monoclinic C6H4BCl3N2Te (C2/m, No. 12); rVV10; isotropic shear modulus μ (Hill approximation): 4.50 GPa; polycrystalline Young's modulus (Hill): 12.22 GPa; Hill-averaged Poisson ratio: 0.358
trigonal KCrS2O8 (P-3, No. 147); PBEsol; isotropic shear modulus μ (Hill approximation): 25.58 GPa; polycrystalline Young's modulus (Hill): 59.08 GPa; c11: 89.64 GPa; c12: 5.74 GPa; c13: 15.64 GPa; c33: 30.08 GPa
Fe4Pt3Co (C2/m); PET-OMat-S (machine-learned potential); isotropic shear modulus μ (Hill approximation): 65.00 GPa; polycrystalline Young's modulus (Hill): 171.2 GPa; Hill-averaged Poisson ratio: 0.317; longitudinal sound speed in the polycrystalline material: 4.235 km s⁻¹; transverse wave speed c_T in a polycrystalline solid: 2.194 km s⁻¹; Θ_D (elastic): 308.3 K
rhombohedral CsNa2As (R-3m, No. 166); MACE-MPA-0 (machine-learned potential); isotropic shear modulus μ (Hill approximation): 9.15 GPa; polycrystalline Young's modulus (Hill): 21.42 GPa; energy difference ΔE with respect to the Pmmn phase: 21.09 meV atom⁻¹; Hill-averaged Poisson ratio: 0.171; longitudinal sound speed in the polycrystalline material: 2.787 km s⁻¹; transverse wave speed c_T in a polycrystalline solid: 1.756 km s⁻¹
rhombohedral MnZrO3 (R3c, No. 161); PET-OMat-S (machine-learned potential); isotropic shear modulus μ (Hill approximation): 64.56 GPa; polycrystalline Young's modulus (Hill): 170.7 GPa; c11: 262.2 GPa; c12: 132.9 GPa; c13: 112.4 GPa; c33: 211.4 GPa
monoclinic Ni5Co2Ag4 (Cm, No. 8); EAM (force field); isotropic shear modulus μ (Hill approximation): 34.03 GPa; polycrystalline Young's modulus (Hill): 93.75 GPa; Hill-averaged Poisson ratio: 0.377; longitudinal sound speed in the polycrystalline material: 4.301 km s⁻¹; transverse wave speed c_T in a polycrystalline solid: 1.909 km s⁻¹; Θ_D (elastic): 268.5 K
Nb3ZnIn2 (P4/mmm); PBEsol; isotropic shear modulus μ (Hill approximation): 59.70 GPa; polycrystalline Young's modulus (Hill): 158.1 GPa; c11: 284.2 GPa; c12: 69.91 GPa; c13: 105.7 GPa; c33: 217.5 GPa
tetragonal Os4Al (I4/m, No. 87); PET-OMat-S (machine-learned potential); isotropic shear modulus μ (Hill approximation): 92.34 GPa; polycrystalline Young's modulus (Hill): 250.0 GPa; c11: 388.1 GPa; c12: 246.2 GPa; c13: 215.6 GPa; c33: 431.1 GPa
rhombohedral FeCo3Pt3 (R3m, No. 160); EAM (force field); isotropic shear modulus μ (Hill approximation): 58.96 GPa; polycrystalline Young's modulus (Hill): 161.4 GPa; c11: 315.5 GPa; c12: 172.8 GPa; c13: 142.9 GPa; c33: 306.3 GPa
monoclinic Cs2CaZn2S4 (C2/m, No. 12), in the Cs2CaCd2S4 lattice; PBEsol; isotropic shear modulus μ (Hill approximation): 13.10 GPa; polycrystalline Young's modulus (Hill): 31.94 GPa; Hill-averaged Poisson ratio: 0.218; longitudinal sound speed in the polycrystalline material: 3.125 km s⁻¹; transverse wave speed c_T in a polycrystalline solid: 1.876 km s⁻¹
rhombohedral ordered Hg0.5Zn0.5S0.75Se0.25 (R3m, No. 160); PET-MAD-S 1.6+D3(BJ) (machine-learned potential); isotropic shear modulus μ (Hill approximation): 19.40 GPa; polycrystalline Young's modulus (Hill): 52.75 GPa; c11: 89.02 GPa; c12: 46.68 GPa; c13: 45.13 GPa; c33: 114.4 GPa
Mg2LuTaO6 (R3); r2SCAN; isotropic shear modulus μ (Hill approximation): 89.18 GPa; polycrystalline Young's modulus (Hill): 226.1 GPa; c11: 298.4 GPa; c12: 121.0 GPa; c13: 93.96 GPa
hexagonal ordered Cs2KSb0.5P0.5 (P-6m2, No. 187); r2SCAN; isotropic shear modulus μ (Hill approximation): 5.75 GPa; polycrystalline Young's modulus (Hill): 14.88 GPa; c11: 20.92 GPa; c12: 9.98 GPa; c13: 6.23 GPa
tetragonal Ca2CoO3Br (P4/nmm, No. 129); rVV10; isotropic shear modulus μ (Hill approximation): 37.96 GPa; polycrystalline Young's modulus (Hill): 93.84 GPa; c11: 183.4 GPa; c12: 52.47 GPa; c13: 27.85 GPa; c33: 53.45 GPa
monoclinic CrCu5 (C2/m, No. 12); SevenNet-0 (machine-learned potential); isotropic shear modulus μ (Hill approximation): 36.34 GPa; polycrystalline Young's modulus (Hill): 99.86 GPa; maximum phonon frequency at Γ (simulation cell): 232.1 cm-1; Hill-averaged Poisson ratio: 0.374; longitudinal sound speed in the polycrystalline material: 4.605 km s⁻¹; transverse wave speed c_T in a polycrystalline solid: 2.066 km s⁻¹
tetragonal ordered Hf0.25Ti0.75V2N (I4mm, No. 107); PET-OMat-S (machine-learned potential); isotropic shear modulus μ (Hill approximation): 77.39 GPa; polycrystalline Young's modulus (Hill): 205.3 GPa; c11: 349.4 GPa; c12: 123.3 GPa; c13: 129.2 GPa; c33: 310.1 GPa